Simulation summary

- N impurity at the fcc Rh Σ9 (114)[1-10] symmetric tilt GB, 0.82 solutes per nm² of boundary: RPBE (remark: the same calculation in r2SCAN missed its lab check) most negative segregation energy among the sites, from the most stable site in bulk Rh (negative = attractive) -1.08 eV